* ZnSnSiO₅ (space group Amm2, orthorhombic), neutral Zn vacancy (V_Zn) (2-fold site), 48-atom cell, μ_i = μ_i(pure element): MACE-MPA-0 (machine-learned potential) formation energy 3.35 eV
* LiBi₃O₄At₂ (space group Amm2, orthorhombic): DFT-HSE06 volume 21.8 Å³/atom